DFT results

When W in an interstitial position (W_i) in diamond cubic Si (Fd-3m) (charge +1, spin 1/2, about C3v symmetry, nucleus: Si with 4 Si at 2.36 to 2.47 Å and 1 W at 2.73 Å, 2.73 Å from the atom with the most spin, mean of 3 alike) is calculated with DD-PBE0 on HSE06 geometries (remark: sensitive to the k-mesh), the Voronoi spin population of the atom is 0.063 electrons.